Calculated properties

compound, space group, system, method, remark, result
RuAl, Pm-3m, "step along [1-11] on the (110) surface, unreconstructed, one layer high, from the vicinal (5 4 -1) surface with terraces 10.9 Å wide", RPBE on rescaled PBEsol geometries, the same calculation in r2SCAN+rVV10 missed its lab check, step formation energy per period 721 meV; step formation energy per length 137.9 meV/Å
titanium nitride (TiN), Fm-3m, "step B, running along a close-packed row and exposing a triangular microfacet, on the nitrogen-terminated (111) surface, one-layer step without reconstruction, taken from a (221) vicinal with 8.6 Å terraces, most stable PBEsol edge at the centre of the chemical potential window, lowest coordination at N (CN 3), 0.67 fewer N per period along the step than bulk and terraces account for", PBEsol, the same calculation in r2SCAN+rVV10 missed its lab check; the unreconstructed terrace may be unstable against steps, "step formation energy per period (chemical potentials midway between the pure elements' limits) -601 meV; step formation energy per length (chemical potentials midway between the pure elements' limits) -202.0 meV/Å; step formation energy per period (Ti-rich, at pure Ti's chemical potential) -1897 meV; step formation energy per period (N-rich, at pure N's chemical potential) 694 meV"
NiAl, Pm-3m, "step along [1-11] on the (110) surface, unreconstructed, one layer high, from the vicinal (4 3 -1) surface with terraces 8.2 Å wide", r²SCAN+rVV10 on rescaled PBEsol geometries, this method missed its lab check, step formation energy per period 746 meV; step formation energy per length 150.7 meV/Å
Ir, Fm-3m, "A step (close-packed, with a square microfacet) on the (111) surface, unreconstructed, one layer high, from the vicinal (223) surface with terraces 11.0 Å wide", RPBE on rescaled PBEsol geometries, the same calculation in r2SCAN+rVV10 missed its lab check, step formation energy per period 594 meV; step formation energy per length 215.9 meV/Å
WSi2, -, "step along [1-10] on the (110) surface, C11b structure, unreconstructed, one layer high, from the vicinal (1 1 -1) surface with terraces 7.8 Å wide, third lowest-energy edge termination in PBEsol at midway chemical potentials, whose least coordinated atom is W with 5 neighbours, with 1 fewer Si atom per period than the crystal and its terraces would have", LDA on rescaled PBEsol geometries, the same calculation in r2SCAN+rVV10 missed its lab check; the unreconstructed terrace may be unstable against steps, "step formation energy per period (chemical potentials midway between the pure elements' limits) 1869 meV; step formation energy per length (chemical potentials midway between the pure elements' limits) 413.9 meV/Å; step formation energy per period (W-rich, at pure W's chemical potential) 1545 meV; step formation energy per period (Si-rich, at pure Si's chemical potential) 2194 meV"
molybdenum disilicide (MoSi2), -, "[001]-oriented step edge on the (110) face, C11b structure, unreconstructed, one layer high, from the vicinal (210) surface with terraces 6.8 Å wide", r²SCAN+rVV10 on rescaled PBEsol geometries, this method missed its lab check, step formation energy per period 1337 meV; step formation energy per length 171.1 meV/Å
CoSi2, -, "A step (close-packed, with a square microfacet) on the (111) surface, fluorite structure, unreconstructed, terrace ending in a whole Si-Co-Si layer, one layer high, from the vicinal (223) surface with terraces 15.2 Å wide, lowest-energy edge termination in PBEsol at midway chemical potentials, whose least coordinated atom is Si with 5 neighbours, with 1 more Si atom per period than the crystal and its terraces would have", LDA on rescaled PBEsol geometries, the same calculation in r2SCAN+rVV10 missed its lab check, "step formation energy per period (chemical potentials midway between the pure elements' limits) 874 meV; step formation energy per length (chemical potentials midway between the pure elements' limits) 233.7 meV/Å; step formation energy per period (Co-rich, at pure Co's chemical potential) 1335 meV; step formation energy per period (Si-rich, at pure Si's chemical potential) 412 meV"
Rh, Fm-3m, "open step along [11-2] on the (111) surface, unreconstructed, one layer high, from the vicinal (354) surface with terraces 10.7 Å wide", RPBE on rescaled PBEsol geometries, the same calculation in r2SCAN+rVV10 missed its lab check, step formation energy per period 847 meV; step formation energy per length 179.7 meV/Å
molybdenum (Mo), Im-3m, "[1-10]-oriented step edge on the (110) face, non-reconstructed (5 5 -2) vicinal slab, 1 ML step height, 7.8 Å terrace width", LDA on rescaled PBEsol geometries, the same calculation in r2SCAN+rVV10 missed its lab check, step formation energy per period 803 meV; step formation energy per length 182.5 meV/Å
nickel disilicide (NiSi2), -, "close-packed B-type step (triangular microfacet) on the (111) surface, CaF2-type, no reconstruction, vicinal (221) with 11.0 Å wide terraces ending in a complete Si-Ni-Si trilayer, step one trilayer high, lowest-energy edge (PBEsol, mid-range μ), stoichiometric, minimum edge CN = 6 on Ni", PBEsol, the same calculation in r2SCAN+rVV10 missed its lab check, step formation energy per period 371 meV; step formation energy per length 97.2 meV/Å
Al, Fm-3m, "B step (close-packed, with a triangular microfacet) on the (111) surface, unreconstructed, one layer high, from the vicinal (221) surface with terraces 8.2 Å wide", RPBE on rescaled PBEsol geometries, the same calculation in r2SCAN+rVV10 missed its lab check, step formation energy per period 225 meV; step formation energy per length 78.3 meV/Å
ruthenium (Ru), P63/mmc, "[-12-10]-oriented step edge on the (10-10) face, monolayer-high step on the unreconstructed (40-41) vicinal surface, 16.9 Å wide terraces with closely spaced top two planes, edge termination second lowest in PBEsol energy, with 6-fold coordinated Ru as its least coordinated atom", RPBE on rescaled PBEsol geometries, the same calculation in r2SCAN+rVV10 missed its lab check, step formation energy per period 590 meV; step formation energy per length 216.1 meV/Å